| compound | symmetry | case | theory | remark | 50% accumulation frequency of the lattice thermal conductivity [THz] | phonon mean free path Λ corresponding to a normalized cumulative thermal conductivity of 50% [nm] |
|---|---|---|---|---|---|---|
| Ge-I | - | Cr_Ge, 300 K, defect conc. 1E20/cm3, q = -1, 3 unpaired e⁻, relaxation-time approx., excl. free-carrier scattering | HSE06 (partly with r2SCAN force constants) + T-matrix and Boltzmann transport | the same calculation in r2SCAN missed its lab check on dopants that give free carriers; leaves out scattering by the defect's spin or reorientation; from a small supercell, whose images affect the defect strongly | 2.8 | 60 |
| 4H-SiC | P6_3mc | W_C, 4H, C h-site, q = 0, off-site relaxed W, akin to an interstitial plus adjacent vacancy, n_def = 1 × 10^20 cm^-3, BTE-RTA, T = 300 K | PBEsol (partly with r2SCAN force constants) + T-matrix and Boltzmann transport | the same calculation in r2SCAN missed its lab check; from a small supercell, whose images affect the defect strongly | 2.1 | 480 |